bare rutile SnO2(110), ordered monolayer of the thiol C6H6S (R-SH → RS* + H*, R = phenyl, H* on a surface anion), 4.66 molecules per nm², 2 per cell / rev-vdW-DF2 (remark: sensitive to the slab's thickness) / mean number of bonds to the surface: 1 per molecule / mean bond length from the molecule's S to the surface's Sn: 2.60 Å
pristine (111) facet of Al, ordered monolayer of the carboxylic acid C3H6O2 (R-COOH → RCOO* + ½ H2, R = ethyl), 4.15 molecules per square nanometre, with 2 in the computational cell / rev-vdW-DF2 / mean number of bonds to the surface: 2 per molecule / mean bond length from the molecule's O to the surface's Al: 1.93 Å